Relaxed structures from a DFT study of the etch step CH3F(g) → CH3 (on 1 O) + F (on 1 Al), with the surface's O-Al and O-Al formed, and O-Al parted (CH3F breaking its C-F bond) on bare amorphous Al2O3

They can include metastable forms, forms that only their symmetry keeps from distorting, and reference structures, such as a clean host or a free molecule. Many lattices were held, and may come from another functional. Learned potentials proposed many of the starting structures, and made any amorphous part.

A slab (36 Al, 1 C, 1 F, 9 H and 57 O atoms), relaxed in r2SCAN+rVV10 with the first 52 atoms held:
104
Lattice="10.3634 0 0 -0.0736 10.699 0 0 0 25" pbc="T T F"
H 0.559 4.656 6
H 9.607 0.713 6.199
H 5.632 10.403 6.731
O 0.467 5.129 6.829
O 9.748 10.666 6.761
H 9.216 6.821 7.071
O 5.081 10.394 7.52
H 5.85 3.325 7.611
H 1.074 0.032 7.696
O 8.667 6.339 7.703
O 9.895 2.857 7.856
O 7.309 9.059 7.923
O 7.394 1.112 8.008
O 5.21 2.731 8.013
O 2.407 3.369 8.13
Al 9.449 4.684 8.081
Al 1.776 5.05 8.104
O 2.843 6.349 8.106
Al 8.641 10.293 8.097
O 1.708 0.529 8.281
Al 1.059 2.227 8.485
Al 5.694 1.061 8.626
O 7.882 4.029 8.639
O 9.609 8.793 8.656
Al 8.473 2.212 8.85
Al 5.698 9.097 8.78
Al 8.071 7.672 8.858
O 3.776 9.044 9.201
Al 3.864 3.176 9.336
O 0.419 4.942 9.326
O 9.387 0.712 9.424
Al 3.141 7.388 9.432
O 4.031 1.361 9.509
O 6.329 7.542 9.528
Al 2.936 10.63 9.5
O 5.972 10.427 9.972
Al 6.879 4.149 10.114
O 0.801 2.328 10.245
O 5.134 4.168 10.174
Al 10.305 8.272 10.16
O 1.593 7.613 10.329
O 9.011 7.104 10.36
O 7.605 2.534 10.503
O 2.728 4.054 10.619
Al 0.226 0.58 10.739
O 4.096 6.629 10.674
Al 0.954 4.024 10.781
O 1.936 10.629 10.955
O 7.274 5.504 11.122
Al 5.875 6.843 11.183
O 9.971 9.604 11.252
Al 4.009 4.947 11.604
Al 5.924 10.125 11.685
Al 8.924 6.015 11.781
Al 8.107 1.893 12.026
O 10.106 4.565 11.999
Al 1.831 7.178 12.055
O 6.325 8.403 12.148
O 9.8 1.388 12.177
O 7.276 0.397 12.487
O 2.44 5.617 12.608
O 5.2 5.969 12.643
O 0.109 7.363 12.554
O 4.416 10.524 12.555
O 4.583 3.521 12.734
Al 2.553 10.35 12.671
O 2.569 8.513 12.923
Al 10.085 9.058 12.924
O 2.392 1.48 13.201
O 7.603 2.926 13.313
Al 0.642 1.381 13.467
O 8.509 5.816 13.514
O 0.791 10.323 13.553
Al 3.533 2.633 13.829
Al 5.994 3.277 13.846
Al 6.917 8.363 13.84
O 8.557 9.1 13.815
Al 9.743 4.484 13.858
Al 7.778 10.689 14.158
Al 4.846 0.039 14.336
O 0.082 2.803 14.309
Al 2.332 5.331 14.37
Al 5.104 6.064 14.361
O 5.017 1.804 14.516
O 6.278 9.877 14.601
O 0.626 5.491 14.731
Al 2.69 8.342 14.736
O 2.885 3.808 14.881
O 6.061 4.669 14.948
O 3.484 6.66 14.891
O 6.426 7.094 14.856
O 3.429 9.892 14.983
Al 7.677 5.702 15.151
O 8.608 0.966 15.298
O 8.663 4.185 15.441
Al 10.284 6.934 15.444
O 1.133 8.104 15.446
Al 9.133 2.558 15.465
O 8.745 6.775 16.08
H 1.745 2.276 16.438
H 0.838 0.682 16.489
C 1.058 1.628 16.985
F 10.151 2.372 17.038
H 1.329 1.491 18.026

A slab (36 Al, 1 C, 1 F, 9 H and 57 O atoms), relaxed in r2SCAN+rVV10 with the first 52 atoms held:
104
Lattice="10.3634 0 0 -0.0736 10.699 0 0 0 25" pbc="T T F"
H 0.559 4.656 6
H 9.607 0.713 6.199
H 5.632 10.403 6.731
O 0.467 5.129 6.829
O 9.748 10.666 6.761
H 9.216 6.821 7.071
O 5.081 10.394 7.52
H 5.85 3.325 7.611
H 1.074 0.032 7.696
O 8.667 6.339 7.703
O 9.895 2.857 7.856
O 7.309 9.059 7.923
O 7.394 1.112 8.008
O 5.21 2.731 8.013
O 2.407 3.369 8.13
Al 9.449 4.684 8.081
Al 1.776 5.05 8.104
O 2.843 6.349 8.106
Al 8.641 10.293 8.097
O 1.708 0.529 8.281
Al 1.059 2.227 8.485
Al 5.694 1.061 8.626
O 7.882 4.029 8.639
O 9.609 8.793 8.656
Al 8.473 2.212 8.85
Al 5.698 9.097 8.78
Al 8.071 7.672 8.858
O 3.776 9.044 9.201
Al 3.864 3.176 9.336
O 0.419 4.942 9.326
O 9.387 0.712 9.424
Al 3.141 7.388 9.432
O 4.031 1.361 9.509
O 6.329 7.542 9.528
Al 2.936 10.63 9.5
O 5.972 10.427 9.972
Al 6.879 4.149 10.114
O 0.801 2.328 10.245
O 5.134 4.168 10.174
Al 10.305 8.272 10.16
O 1.593 7.613 10.329
O 9.011 7.104 10.36
O 7.605 2.534 10.503
O 2.728 4.054 10.619
Al 0.226 0.58 10.739
O 4.096 6.629 10.674
Al 0.954 4.024 10.781
O 1.936 10.629 10.955
O 7.274 5.504 11.122
Al 5.875 6.843 11.183
O 9.971 9.604 11.252
Al 4.009 4.947 11.604
Al 8.871 5.914 11.707
Al 5.941 10.156 11.699
Al 8.142 1.916 12.024
O 10.091 4.57 11.953
Al 1.945 7.24 12.074
O 9.833 1.382 12.192
O 6.333 8.428 12.172
O 7.322 0.41 12.468
O 2.476 5.651 12.59
O 5.215 5.965 12.632
O 4.455 10.586 12.597
O 4.575 3.508 12.711
Al 2.577 10.446 12.671
O 0.282 7.5 12.864
O 2.713 8.581 12.895
Al 10.11 9.18 12.914
O 7.583 3.02 13.201
O 2.363 1.489 13.287
O 8.643 5.923 13.468
O 0.87 10.311 13.573
Al 0.526 1.352 13.65
Al 6.002 3.305 13.822
Al 9.794 4.442 13.841
O 8.606 9.126 13.801
Al 3.539 2.643 13.862
Al 6.946 8.425 13.877
Al 7.972 0.062 14.123
O 0.281 2.938 14.336
Al 4.913 0.083 14.387
Al 2.373 5.333 14.364
Al 5.128 6.061 14.358
O 5.061 1.841 14.528
O 0.679 5.517 14.609
O 6.399 9.986 14.647
Al 10.162 7.013 14.712
Al 2.831 8.365 14.678
O 6.43 7.123 14.834
O 9.126 1.055 14.879
O 3.071 3.905 14.902
O 6.128 4.701 14.916
O 3.504 6.698 14.866
Al 7.738 5.726 15.125
O 3.564 9.858 15.078
O 8.711 4.186 15.336
O 1.142 8.135 15.362
Al 9.443 2.636 15.668
O 8.857 6.926 15.805
H 0.59 9.936 16.274
C 0.82 8.909 16.564
H -0.043 8.443 17.04
F 9.89 2.332 17.225
H 1.678 8.901 17.237

A slab (36 Al, 1 C, 1 F, 9 H and 57 O atoms), relaxed in r2SCAN+rVV10 with the first 52 atoms held:
104
Lattice="10.3634 0 0 -0.0736 10.699 0 0 0 25" pbc="T T F"
H 0.559 4.656 6
H 9.607 0.713 6.199
H 5.632 10.403 6.731
O 0.467 5.129 6.829
O 9.748 10.666 6.761
H 9.216 6.821 7.071
O 5.081 10.394 7.52
H 5.85 3.325 7.611
H 1.074 0.032 7.696
O 8.667 6.339 7.703
O 9.895 2.857 7.856
O 7.309 9.059 7.923
O 7.394 1.112 8.008
O 5.21 2.731 8.013
O 2.407 3.369 8.13
Al 9.449 4.684 8.081
Al 1.776 5.05 8.104
O 2.843 6.349 8.106
Al 8.641 10.293 8.097
O 1.708 0.529 8.281
Al 1.059 2.227 8.485
Al 5.694 1.061 8.626
O 7.882 4.029 8.639
O 9.609 8.793 8.656
Al 8.473 2.212 8.85
Al 5.698 9.097 8.78
Al 8.071 7.672 8.858
O 3.776 9.044 9.201
Al 3.864 3.176 9.336
O 0.419 4.942 9.326
O 9.387 0.712 9.424
Al 3.141 7.388 9.432
O 4.031 1.361 9.509
O 6.329 7.542 9.528
Al 2.936 10.63 9.5
O 5.972 10.427 9.972
Al 6.879 4.149 10.114
O 0.801 2.328 10.245
O 5.134 4.168 10.174
Al 10.305 8.272 10.16
O 1.593 7.613 10.329
O 9.011 7.104 10.36
O 7.605 2.534 10.503
O 2.728 4.054 10.619
Al 0.226 0.58 10.739
O 4.096 6.629 10.674
Al 0.954 4.024 10.781
O 1.936 10.629 10.955
O 7.274 5.504 11.122
Al 5.875 6.843 11.183
O 9.971 9.604 11.252
Al 4.009 4.947 11.604
Al 5.89 10.108 11.678
Al 8.947 6.036 11.779
Al 8.094 1.828 11.993
O 10.148 4.616 12
Al 1.831 7.176 12.05
O 6.292 8.393 12.146
O 9.777 1.371 12.176
O 7.252 0.366 12.475
O 0.105 7.342 12.496
O 4.4 10.539 12.544
O 2.46 5.627 12.616
O 5.21 5.95 12.647
O 4.561 3.493 12.716
Al 2.528 10.355 12.694
O 2.545 8.512 12.931
Al 10.096 9.02 12.93
O 2.348 1.491 13.222
O 7.574 2.801 13.405
Al 0.599 1.376 13.514
O 8.525 5.822 13.501
O 0.771 10.317 13.548
Al 3.492 2.632 13.843
Al 6.909 8.341 13.823
O 8.545 9.056 13.779
Al 5.919 3.278 13.855
Al 9.89 4.644 13.882
Al 7.791 10.624 14.136
O 0.002 2.88 14.189
Al 4.849 0.045 14.321
Al 2.393 5.382 14.38
Al 5.132 6.064 14.369
O 4.999 1.81 14.518
O 6.273 9.861 14.59
Al 8.722 2.627 14.848
O 0.713 5.574 14.808
Al 2.685 8.369 14.751
O 2.938 3.859 14.885
O 6.085 4.658 14.934
O 3.531 6.701 14.898
O 6.457 7.085 14.869
O 3.418 9.924 14.943
O 8.669 0.971 15.181
Al 7.739 5.744 15.151
O 8.694 4.223 15.428
O 1.163 8.153 15.507
Al 0.087 6.894 15.843
O 8.795 6.765 16.126
H 1.339 4.207 17.226
H 9.948 4.582 17.454
F 0.861 6.18 17.456
C 0.602 4.783 17.783
H 0.734 4.721 18.859

A slab (36 Al, 1 C, 1 F, 9 H and 57 O atoms), relaxed in r2SCAN+rVV10 with the first 52 atoms held:
104
Lattice="10.3634 0 0 -0.0736 10.699 0 0 0 25" pbc="T T F"
H 0.559 4.656 6
H 9.607 0.713 6.199
H 5.632 10.403 6.731
O 0.467 5.129 6.829
O 9.748 10.666 6.761
H 9.216 6.821 7.071
O 5.081 10.394 7.52
H 5.85 3.325 7.611
H 1.074 0.032 7.696
O 8.667 6.339 7.703
O 9.895 2.857 7.856
O 7.309 9.059 7.923
O 7.394 1.112 8.008
O 5.21 2.731 8.013
O 2.407 3.369 8.13
Al 9.449 4.684 8.081
Al 1.776 5.05 8.104
O 2.843 6.349 8.106
Al 8.641 10.293 8.097
O 1.708 0.529 8.281
Al 1.059 2.227 8.485
Al 5.694 1.061 8.626
O 7.882 4.029 8.639
O 9.609 8.793 8.656
Al 8.473 2.212 8.85
Al 5.698 9.097 8.78
Al 8.071 7.672 8.858
O 3.776 9.044 9.201
Al 3.864 3.176 9.336
O 0.419 4.942 9.326
O 9.387 0.712 9.424
Al 3.141 7.388 9.432
O 4.031 1.361 9.509
O 6.329 7.542 9.528
Al 2.936 10.63 9.5
O 5.972 10.427 9.972
Al 6.879 4.149 10.114
O 0.801 2.328 10.245
O 5.134 4.168 10.174
Al 10.305 8.272 10.16
O 1.593 7.613 10.329
O 9.011 7.104 10.36
O 7.605 2.534 10.503
O 2.728 4.054 10.619
Al 0.226 0.58 10.739
O 4.096 6.629 10.674
Al 0.954 4.024 10.781
O 1.936 10.629 10.955
O 7.274 5.504 11.122
Al 5.875 6.843 11.183
O 9.971 9.604 11.252
Al 4.009 4.947 11.604
Al 5.884 10.108 11.679
Al 8.944 6.033 11.776
Al 8.095 1.83 11.995
O 10.149 4.624 11.996
Al 1.832 7.179 12.053
O 9.776 1.362 12.179
O 6.285 8.394 12.151
O 7.249 0.367 12.468
O 0.11 7.345 12.5
O 2.462 5.628 12.612
O 5.212 5.943 12.643
O 4.393 10.535 12.553
O 4.556 3.487 12.716
Al 2.519 10.351 12.699
Al 10.085 9.018 12.921
O 2.542 8.507 12.953
O 2.335 1.476 13.243
O 7.57 2.795 13.413
Al 0.578 1.362 13.538
O 8.523 5.833 13.494
O 0.767 10.298 13.561
Al 3.485 2.624 13.844
Al 6.908 8.347 13.828
O 8.541 9.057 13.771
Al 5.915 3.273 13.858
Al 9.894 4.659 13.885
Al 7.801 10.631 14.123
O 0.011 2.897 14.171
Al 4.85 0.042 14.331
Al 2.398 5.378 14.37
Al 5.14 6.057 14.362
O 4.993 1.807 14.523
O 6.285 9.874 14.597
Al 8.739 2.644 14.847
O 0.725 5.583 14.813
Al 2.696 8.36 14.774
O 2.946 3.859 14.887
O 6.087 4.655 14.935
O 3.544 6.687 14.902
O 6.451 7.088 14.868
O 3.437 9.908 14.971
O 8.734 0.973 15.132
Al 7.747 5.757 15.149
O 8.706 4.243 15.415
O 1.236 8.095 15.63
Al 0.091 6.87 15.885
O 8.788 6.814 16.096
H 2.106 4.682 17.138
H 2.709 6.354 17.483
F 0.683 6.099 17.552
C 2.015 5.567 17.768
H 2.056 5.334 18.828

A slab (36 Al, 1 C, 1 F, 9 H and 57 O atoms), relaxed in r2SCAN+rVV10 with the first 52 atoms held:
104
Lattice="10.3634 0 0 -0.0736 10.699 0 0 0 25" pbc="T T F"
H 0.559 4.656 6
H 9.607 0.713 6.199
H 5.632 10.403 6.731
O 0.467 5.129 6.829
O 9.748 10.666 6.761
H 9.216 6.821 7.071
O 5.081 10.394 7.52
H 5.85 3.325 7.611
H 1.074 0.032 7.696
O 8.667 6.339 7.703
O 9.895 2.857 7.856
O 7.309 9.059 7.923
O 7.394 1.112 8.008
O 5.21 2.731 8.013
O 2.407 3.369 8.13
Al 9.449 4.684 8.081
Al 1.776 5.05 8.104
O 2.843 6.349 8.106
Al 8.641 10.293 8.097
O 1.708 0.529 8.281
Al 1.059 2.227 8.485
Al 5.694 1.061 8.626
O 7.882 4.029 8.639
O 9.609 8.793 8.656
Al 8.473 2.212 8.85
Al 5.698 9.097 8.78
Al 8.071 7.672 8.858
O 3.776 9.044 9.201
Al 3.864 3.176 9.336
O 0.419 4.942 9.326
O 9.387 0.712 9.424
Al 3.141 7.388 9.432
O 4.031 1.361 9.509
O 6.329 7.542 9.528
Al 2.936 10.63 9.5
O 5.972 10.427 9.972
Al 6.879 4.149 10.114
O 0.801 2.328 10.245
O 5.134 4.168 10.174
Al 10.305 8.272 10.16
O 1.593 7.613 10.329
O 9.011 7.104 10.36
O 7.605 2.534 10.503
O 2.728 4.054 10.619
Al 0.226 0.58 10.739
O 4.096 6.629 10.674
Al 0.954 4.024 10.781
O 1.936 10.629 10.955
O 7.274 5.504 11.122
Al 5.875 6.843 11.183
O 9.971 9.604 11.252
Al 4.009 4.947 11.604
Al 5.89 10.108 11.678
Al 8.947 6.035 11.779
Al 8.094 1.827 11.993
O 10.147 4.616 11.999
Al 1.831 7.175 12.051
O 6.292 8.393 12.146
O 9.777 1.371 12.176
O 7.252 0.366 12.474
O 0.105 7.342 12.496
O 4.399 10.539 12.544
O 2.459 5.626 12.617
O 5.21 5.95 12.647
O 4.562 3.492 12.714
Al 2.527 10.354 12.694
O 2.545 8.512 12.932
Al 10.095 9.02 12.929
O 2.348 1.49 13.223
O 7.573 2.8 13.405
Al 0.598 1.375 13.516
O 8.524 5.821 13.501
O 0.77 10.316 13.548
Al 3.492 2.632 13.842
Al 6.908 8.341 13.823
O 8.544 9.055 13.779
Al 5.919 3.277 13.854
Al 9.89 4.644 13.881
Al 7.792 10.624 14.135
O 0.001 2.88 14.188
Al 4.849 0.044 14.322
Al 2.392 5.381 14.382
Al 5.13 6.064 14.369
O 4.999 1.809 14.517
O 6.274 9.861 14.591
Al 8.722 2.627 14.847
O 0.711 5.574 14.809
Al 2.684 8.369 14.752
O 2.941 3.859 14.883
O 6.084 4.658 14.933
O 3.53 6.701 14.898
O 6.455 7.085 14.868
O 3.419 9.923 14.944
Al 7.736 5.743 15.149
O 8.672 0.971 15.179
O 8.691 4.223 15.429
O 1.162 8.153 15.508
Al 0.085 6.894 15.843
O 8.792 6.766 16.124
H 1.273 4.187 17.321
H 9.884 4.621 17.432
F 0.846 6.179 17.46
C 0.523 4.801 17.816
H 0.59 4.772 18.899
